When Hf₂Zr₃O₁₀ [#139] (-1% biaxial strain in the (001) plane) is calculated with DFT-PBE, the relative change in the (001) interplanar spacing is 0.367 %.
We ran DFT-PBE on L10 FePt [#123] (+1.6% biaxial strain in the (001) plane) and found that its relative change in the (001) interplanar spacing is -1.621 %.
When K₂PtBr₄ [#123] (+0.8% biaxial strain in the (001) plane) is calculated with DFT-PBE, the relative change in the (001) interplanar spacing is -0.430 %.
When CrOsO6 [P4/mbm] (-0.5% biaxial strain in the (001) plane) is calculated with DFT-r2SCAN, the relative change in the (001) interplanar spacing is 0.047 %.
When ErNbO₄ [#119] (-2% biaxial strain in the (001) plane) is calculated with DFT-PBEsol, the relative change in the (001) interplanar spacing is 2.794 %.
When Sr₂ZnN₂ [#139] (+1% biaxial strain in the (001) plane) is calculated with DFT-PBEsol, the relative change in the (001) interplanar spacing is -0.412 %.
We ran DFT-PBEsol on YInN₂ [#123] (+1% biaxial strain in the (001) plane) and found that its relative change in the (001) interplanar spacing is -0.650 %.
We ran DFT-PBEsol on La₃FeAl₂O₉ [#123] (-1% biaxial strain in the (001) plane) and found that its relative change in the (001) interplanar spacing is 0.731 %.
We ran DFT-PBE on Fe₂Co₂PtNi [#99] (+2.4% biaxial strain in the (001) plane) and found that its relative change in the (001) interplanar spacing is -3.346 %.
We ran DFT-PBE on Ru₂PtNi [#99] (+2.4% biaxial strain in the (001) plane) and found that its relative change in the (001) interplanar spacing is -2.587 %.
When TlSbO₂ [#99] (-2.25% biaxial strain in the (001) plane) is calculated with PBE+D3(BJ), the relative change in the (001) interplanar spacing is 2.755 %.
We ran DFT-r2SCAN on CrNbO₄ [#119] (+1% biaxial strain in the (001) plane) and found that its relative change in the (001) interplanar spacing is -0.984 %.
When W₃MoO₁₂ [#99] (+0.75% biaxial strain in the (001) plane) is calculated with DFT-PBEsol, the relative change in the (001) interplanar spacing is -0.617 %.
We ran rev-vdW-DF2 on Ni11Ge2Se4 [P4mm] (+1.2% biaxial strain in the (001) plane) and found that its relative change in the (001) interplanar spacing is -1.197 %.
We ran DFT-PBEsol on ZrTiO₄ [#119] (+1% biaxial strain in the (001) plane) and found that its relative change in the (001) interplanar spacing is -1.314 %.
We ran DFT-PBEsol on La₃Ti₂N₃O₄ [#119] (-4.5% biaxial strain in the (001) plane) and found that its relative change in the (001) interplanar spacing is 4.952 %.